compound	symmetry	system	method	remark	ε(0)	experiment
β-N$_2$SZr$_2$	-	sheared by +0.75% between the [1$\bar{1}$00] and [11$\bar{2}$0] axes	r2SCAN meta-GGA	-	21.7	-
WSeTe	P63mc	-2.25% biaxial strain in the (0001) plane	PBE+D3(BJ)	-	16.1	-
rhombohedral BaO$_3$Ti	-	under biaxial strain of +3% in the (0001) plane, other dimensions fixed	DFT (PBE)	-	26.5	unstrained BaO3Ti (trigonal perovskite, R3m): static permittivity = 500 (173 to 203 K, approximate, below 100 MHz)
BiF$_5$	#87	-	PBE+D3(BJ)	-	7.1	-
InN$_2$Sc	#115	+1% equibiaxial strain in (001)	DFT (PBEsol)	-	12.4	-
AlGaN$_2$	#156	-	DFT (PBE)	-	9.7	-
wurtzite InP	P63mc	-	DFT (PBEsol)	doubtful	13.6	InP (zincblende, F-43m): static permittivity = 12.6 (300 K)
GeSi	#187	-0.8% equibiaxial strain in (0001)	r2SCAN meta-GGA	doubtful	12.7	-
PbSi3C4	P3m1	-	DFT (PBEsol)	doubtful	12.8	-
PbFCl-type ClOY	-	sheared by +3.38% between the [001] and [100] axes	r2SCAN meta-GGA	-	16.1	-
Br$_2$CaH$_{12}$O$_6$	#150	under uniaxial strain of +1% in the [0001] direction	DFT (PBEsol)	-	7.8	-
cubic CdS	#216	-	DFT (PBEsol)	doubtful	10.1	CdS (wurtzite, zincblende): static permittivity = 8.9 (300 K)